Q: What does scalar-relativistic ωB97M-V give for an isolated La⁰–Ir⁰ atom pair (lowest electronic state found, head-on collision, by centre-of-mass energy) (remark: not checked against measurements; lacks spin-orbit coupling, which matters here)?
A: The distance of closest approach (at 1 eV) is 1.737 Å, the distance of closest approach (at 3 eV) is 1.699 Å, the distance of closest approach (at 10 eV) is 1.604 Å, the distance of closest approach (at 30 eV) is 1.453 Å, the distance of closest approach (at 100 eV) is 1.233 Å and the distance of closest approach (at 300 eV) is 1.013 Å.

Q: What does scalar-relativistic LDA give for an isolated Li⁰–B⁰ atom pair (lowest electronic state found, head-on collision, by centre-of-mass energy) (remark: not checked against measurements)?
A: The distance of closest approach (at 1000 eV) is 0.1209 Å and the distance of closest approach (at 3000 eV) is 0.0539 Å.

Task: estimate the scalar-relativistic r²SCAN result for an isolated Ne⁰–Ba⁰ atom pair (lowest electronic state found, head-on collision, by centre-of-mass energy) (remark: not checked against measurements).
Answer: distance of closest approach (at 1 eV) 2.208 Å, distance of closest approach (at 3 eV) 1.924 Å, distance of closest approach (at 10 eV) 1.602 Å, distance of closest approach (at 30 eV) 1.288 Å, distance of closest approach (at 100 eV) 0.982 Å and distance of closest approach (at 300 eV) 0.751 Å

Task: estimate the scalar-relativistic MP2 result for an isolated Si⁰–Tl⁰ atom pair (lowest electronic state found, head-on collision, by centre-of-mass energy) (remark: not checked against measurements; lacks spin-orbit coupling, which matters here).
Answer: distance of closest approach (at 1 eV) 1.945 Å, distance of closest approach (at 3 eV) 1.817 Å, distance of closest approach (at 10 eV) 1.596 Å, distance of closest approach (at 30 eV) 1.348 Å and distance of closest approach (at 100 eV) 1.069 Å

Q: What does scalar-relativistic LDA give for an isolated Sn⁰–Ta⁰ atom pair (lowest electronic state found, head-on collision, by centre-of-mass energy) (remark: not checked against measurements; lacks spin-orbit coupling, which matters here)?
A: The distance of closest approach (at 1 eV) is 1.965 Å, the distance of closest approach (at 3 eV) is 1.893 Å, the distance of closest approach (at 10 eV) is 1.732 Å, the distance of closest approach (at 30 eV) is 1.509 Å and the distance of closest approach (at 100 eV) is 1.232 Å.

Task: estimate the scalar-relativistic LDA result for an isolated H⁰–Os⁰ atom pair (lowest electronic state found, head-on collision, by centre-of-mass energy) (remark: not checked against measurements).
Answer: distance of closest approach (at 300 eV) 0.3717 Å, distance of closest approach (at 1000 eV) 0.2237 Å and distance of closest approach (at 3000 eV) 0.130 Å

Task: estimate the scalar-relativistic MP2 result for an isolated Ge⁰–Nb⁰ atom pair (lowest electronic state found, head-on collision, by centre-of-mass energy) (remark: not checked against measurements).
Answer: distance of closest approach (at 1000 eV) 0.615 Å and distance of closest approach (at 3000 eV) 0.4385 Å

Q: What does scalar-relativistic PBE0 give for an isolated Cl⁰–Cd⁰ atom pair (lowest electronic state found, head-on collision, by centre-of-mass energy) (remark: not checked against measurements)?
A: The distance of closest approach (at 1000 eV) is 0.572 Å and the distance of closest approach (at 3000 eV) is 0.3884 Å.

Task: estimate the scalar-relativistic ωB97M-V result for an isolated pair of neutral Ge and Rb atoms (lowest electronic state found, head-on collision, by centre-of-mass energy) (remark: not checked against measurements).
Answer: distance of closest approach (at 1 eV) 2.267 Å, distance of closest approach (at 3 eV) 2.036 Å, distance of closest approach (at 10 eV) 1.710 Å, distance of closest approach (at 30 eV) 1.410 Å, distance of closest approach (at 100 eV) 1.095 Å and distance of closest approach (at 300 eV) 0.834 Å

Task: estimate the scalar-relativistic Hartree-Fock result for an isolated pair of neutral Mg and Ca atoms (lowest electronic state found, head-on collision, by centre-of-mass energy) (remark: not checked against measurements).
Answer: distance of closest approach (at 1 eV) 2.838 Å, distance of closest approach (at 3 eV) 2.253 Å, distance of closest approach (at 10 eV) 1.658 Å, distance of closest approach (at 30 eV) 1.273 Å, distance of closest approach (at 100 eV) 0.921 Å and distance of closest approach (at 300 eV) 0.631 Å

Q: What does scalar-relativistic ωB97M-V give for an isolated Cl⁰–Pd⁰ atom pair (lowest electronic state found, head-on collision, by centre-of-mass energy) (remark: not checked against measurements)?
A: The distance of closest approach (at 1 eV) is 1.727 Å, the distance of closest approach (at 3 eV) is 1.649 Å, the distance of closest approach (at 10 eV) is 1.483 Å, the distance of closest approach (at 30 eV) is 1.270 Å, the distance of closest approach (at 100 eV) is 1.013 Å and the distance of closest approach (at 300 eV) is 0.796 Å.

Task: estimate the scalar-relativistic MP2 result for an isolated pair of neutral Al and Rb atoms (lowest electronic state found, head-on collision, by centre-of-mass energy) (remark: not checked against measurements).
Answer: distance of closest approach (at 1000 eV) 0.501 Å and distance of closest approach (at 3000 eV) 0.3268 Å

Q: What does scalar-relativistic CCSD(T) give for an isolated F⁰–Hg⁰ atom pair (lowest electronic state found, head-on collision, by centre-of-mass energy) (remark: not checked against measurements)?
A: The distance of closest approach (at 1000 eV) is 0.516 Å and the distance of closest approach (at 3000 eV) is 0.3503 Å.

Q: What does scalar-relativistic LDA give for an isolated K⁰–Pb⁰ atom pair (lowest electronic state found, head-on collision, by centre-of-mass energy) (remark: not checked against measurements)?
A: The distance of closest approach (at 300 eV) is 0.886 Å, the distance of closest approach (at 1000 eV) is 0.639 Å and the distance of closest approach (at 3000 eV) is 0.448 Å.

Q: What does scalar-relativistic MP2 give for an isolated pair of neutral Mg and Fe atoms (lowest electronic state found, head-on collision, by centre-of-mass energy) (remark: not checked against measurements)?
A: The distance of closest approach (at 1 eV) is 1.959 Å, the distance of closest approach (at 3 eV) is 1.728 Å, the distance of closest approach (at 10 eV) is 1.421 Å, the distance of closest approach (at 100 eV) is 0.876 Å, the distance of closest approach (at 300 eV) is 0.637 Å and the distance of closest approach (at 1000 eV) is 0.4264 Å.

Q: What does scalar-relativistic CCSD(T) give for an isolated H⁰–La⁰ atom pair (lowest electronic state found, head-on collision, by centre-of-mass energy) (remark: not checked against measurements; less sure, as one determinant describes the pair poorly)?
A: The distance of closest approach (at 3000 eV) is 0.116 Å.

Task: estimate the scalar-relativistic CCSD(T) result for an isolated He⁰–Be⁰ atom pair (lowest electronic state found, head-on collision, by centre-of-mass energy) (remark: not checked against measurements).
Answer: distance of closest approach (at 1000 eV) 0.0790 Å

Q: What does scalar-relativistic LDA give for an isolated O⁰–Ne⁰ atom pair (lowest electronic state found, head-on collision, by centre-of-mass energy) (remark: not checked against measurements)?
A: The distance of closest approach (at 1 eV) is 1.667 Å, the distance of closest approach (at 3 eV) is 1.351 Å, the distance of closest approach (at 10 eV) is 1.043 Å, the distance of closest approach (at 30 eV) is 0.830 Å, the distance of closest approach (at 100 eV) is 0.623 Å and the distance of closest approach (at 300 eV) is 0.4496 Å.

Task: estimate the scalar-relativistic PBE0 result for an isolated Ru⁰–Xe⁰ atom pair (lowest electronic state found, head-on collision, by centre-of-mass energy) (remark: not checked against measurements).
Answer: distance of closest approach (at 1000 eV) 0.717 Å and distance of closest approach (at 3000 eV) 0.517 Å

Q: What does scalar-relativistic r²SCAN give for an isolated Ar⁰–Re⁰ atom pair (lowest electronic state found, head-on collision, by centre-of-mass energy) (remark: not checked against measurements; lacks spin-orbit coupling, which matters here)?
A: The distance of closest approach (at 1 eV) is 2.374 Å, the distance of closest approach (at 3 eV) is 2.012 Å, the distance of closest approach (at 10 eV) is 1.659 Å, the distance of closest approach (at 30 eV) is 1.373 Å and the distance of closest approach (at 100 eV) is 1.080 Å.

Task: estimate the scalar-relativistic PBE0 result for an isolated K⁰–Au⁰ atom pair (lowest electronic state found, head-on collision, by centre-of-mass energy) (remark: not checked against measurements).
Answer: distance of closest approach (at 1000 eV) 0.627 Å and distance of closest approach (at 3000 eV) 0.4415 Å

Task: estimate the scalar-relativistic r²SCAN result for an isolated pair of neutral Br and Xe atoms (lowest electronic state found, head-on collision, by centre-of-mass energy) (remark: not checked against measurements).
Answer: distance of closest approach (at 1000 eV) 0.689 Å and distance of closest approach (at 3000 eV) 0.4827 Å

Task: estimate the scalar-relativistic CCSD(T) result for an isolated pair of neutral Xe and Ta atoms (lowest electronic state found, head-on collision, by centre-of-mass energy) (remark: not checked against measurements).
Answer: distance of closest approach (at 300 eV) 1.013 Å and distance of closest approach (at 1000 eV) 0.752 Å

Q: What does scalar-relativistic ωB97M-V give for an isolated Br⁰–Ir⁰ atom pair (lowest electronic state found, head-on collision, by centre-of-mass energy) (remark: not checked against measurements; lacks spin-orbit coupling, which matters here)?
A: The distance of closest approach (at 1 eV) is 1.814 Å, the distance of closest approach (at 3 eV) is 1.742 Å, the distance of closest approach (at 10 eV) is 1.599 Å, the distance of closest approach (at 30 eV) is 1.408 Å and the distance of closest approach (at 100 eV) is 1.162 Å.

Q: What does scalar-relativistic r²SCAN give for an isolated neutral Na–Na atom pair (lowest electronic state found, head-on collision, by centre-of-mass energy) (remark: not checked against measurements)?
A: The distance of closest approach (at 1 eV) is 1.893 Å, the distance of closest approach (at 3 eV) is 1.580 Å, the distance of closest approach (at 10 eV) is 1.268 Å, the distance of closest approach (at 30 eV) is 1.028 Å, the distance of closest approach (at 100 eV) is 0.782 Å and the distance of closest approach (at 300 eV) is 0.517 Å.

Q: What does scalar-relativistic CCSD(T) give for an isolated P⁰–Bi⁰ atom pair (lowest electronic state found, head-on collision, by centre-of-mass energy) (remark: not checked against measurements)?
A: The distance of closest approach (at 300 eV) is 0.853 Å and the distance of closest approach (at 1000 eV) is 0.609 Å.

Q: What does scalar-relativistic ωB97M-V give for an isolated B⁰–Sr⁰ atom pair (lowest electronic state found, head-on collision, by centre-of-mass energy) (remark: not checked against measurements)?
A: The distance of closest approach (at 1 eV) is 1.944 Å, the distance of closest approach (at 3 eV) is 1.730 Å, the distance of closest approach (at 10 eV) is 1.368 Å, the distance of closest approach (at 30 eV) is 1.087 Å, the distance of closest approach (at 100 eV) is 0.816 Å and the distance of closest approach (at 300 eV) is 0.576 Å.

Q: What does scalar-relativistic r²SCAN give for an isolated pair of neutral Sr and Pb atoms (lowest electronic state found, head-on collision, by centre-of-mass energy) (remark: not checked against measurements)?
A: The distance of closest approach (at 300 eV) is 0.988 Å, the distance of closest approach (at 1000 eV) is 0.734 Å and the distance of closest approach (at 3000 eV) is 0.531 Å.

Q: What does scalar-relativistic r²SCAN give for an isolated pair of neutral Si and Nb atoms (lowest electronic state found, head-on collision, by centre-of-mass energy) (remark: not checked against measurements)?
A: The distance of closest approach (at 1000 eV) is 0.519 Å and the distance of closest approach (at 3000 eV) is 0.3458 Å.

Q: What does scalar-relativistic MP2 give for an isolated Os⁰–Au⁰ atom pair (lowest electronic state found, head-on collision, by centre-of-mass energy) (remark: not checked against measurements; lacks spin-orbit coupling, which matters here; less sure, as one determinant describes the pair poorly)?
A: The distance of closest approach (at 1 eV) is 2.006 Å and the distance of closest approach (at 3 eV) is 1.908 Å.

Q: What does scalar-relativistic LDA give for an isolated Y⁰–Hf⁰ atom pair (lowest electronic state found, head-on collision, by centre-of-mass energy) (remark: not checked against measurements; lacks spin-orbit coupling, which matters here)?
A: The distance of closest approach (at 1 eV) is 1.889 Å, the distance of closest approach (at 3 eV) is 1.807 Å, the distance of closest approach (at 10 eV) is 1.644 Å, the distance of closest approach (at 30 eV) is 1.434 Å and the distance of closest approach (at 100 eV) is 1.168 Å.

Q: What does scalar-relativistic ωB97M-V give for an isolated pair of neutral N and Rb atoms (lowest electronic state found, head-on collision, by centre-of-mass energy) (remark: not checked against measurements)?
A: The distance of closest approach (at 1 eV) is 1.816 Å, the distance of closest approach (at 3 eV) is 1.560 Å, the distance of closest approach (at 10 eV) is 1.290 Å, the distance of closest approach (at 30 eV) is 1.070 Å, the distance of closest approach (at 100 eV) is 0.839 Å and the distance of closest approach (at 300 eV) is 0.621 Å.